crystal; case; theory; remark; result
O vacancy near the Al2O3/As-terminated In0.5Ga0.5As(001) interface; 5.2 Å into the amorphous Al2O3 from interface 1, the upper As-terminated (001) face of In0.5Ga0.5As against Al2O3; DFT-HSE06; "one site in one model; one charge is only metastable; the glass itself may hold the carrier; this method missed its lab check"; transition level above valence band of In0.5Ga0.5As (+1/0) 0.82 eV
In vacancy near the heterointerface of In0.5Ga0.5As grown pseudomorphically on InP(001); 8.1 Å into the In0.5Ga0.5As from interface 1, at a site bonded to 4 As; HISS; "one site in one model; the same calculation in HSE06 missed its lab check"; transition level above valence band of In0.5Ga0.5As (-2/-3) 0.81 eV
As vacancy near the heterointerface of In0.5Al0.5As grown pseudomorphically on In0.5Ga0.5As(001); 2.2 Å into the In0.5Al0.5As from interface 1, at a site bonded to 2 Al + 2 In; TASK; "one site in one model; one charge is only metastable; the defect moves or rebonds away from this site; includes a wider rearrangement of the stack; not converged with the cell's size; the same calculation in HSE06 missed its lab check"; transition level above valence band of In0.5Ga0.5As (-2/-3) 1.07 eV